DFT results

Within ωB97M-V/SMD//B3LYP-D4, the aqueous oxidation of the Si-H bond of Si(OSiH3)3-H (a cluster model of silicon's native oxide) by Cl2 (3 further explicit waters, etchant at 1 mol/L, one-step oxidation) (remark: this method missed its lab check) is found to have a gas-phase electronic component of the free-energy barrier at 25 °C of -5.3 kJ mol⁻¹, a continuum solvation component of the Gibbs free energy barrier at 25 °C of -7.4 kJ mol⁻¹, a ΔZPE term of the free-energy barrier ΔG‡ at 25 °C of 6.6 kJ mol⁻¹, a thermal correction to ΔH‡ at 25 °C (ZPE not included) of 0.2 kJ mol⁻¹ and an entropic contribution (−TΔS‡) to the Gibbs free energy of activation at 25 °C of 57.6 kJ mol⁻¹.
Within ωB97M-V/SMD//B3LYP-D4, the aqueous cleavage of the Ge-O bond of GeH(GeH3)2-OH (a cluster model of germanium) by OH⁻ (3 further explicit waters, etchant at 1 mol/L, associative path) (remark: this method missed its lab check) is found to have a gas-phase electronic component of the free-energy barrier at 25 °C of -59.7 kJ mol⁻¹, a continuum solvation component of the Gibbs free energy barrier at 25 °C of 38.5 kJ mol⁻¹, a ΔZPE term of the free-energy barrier ΔG‡ at 25 °C of 1.9 kJ mol⁻¹, a thermal correction to ΔH‡ at 25 °C (ZPE not included) of -1.4 kJ mol⁻¹ and an entropic contribution (−TΔS‡) to the Gibbs free energy of activation at 25 °C of 57.2 kJ mol⁻¹.